First-principles data

## Ta(CH3)2 adsorbed on Al-terminated Al3Ta(110) precovered with 17.9 Ta per nm², 1.4 nm² cell
rev-vdW-DF2 results
remark: the surface itself rearranges; the layer rearranges into a lower form than its reference; an adsorbed state may be short-lived
shortest tantalum-tantalum bond from adsorbate to surface: 2.66 Å
closest C(ads)–Ta(surf) contact: 2.31 Å
maximum Ta–C bond distance in the adsorbate: 2.39 Å
maximum C–H bond distance in the adsorbate: 1.12 Å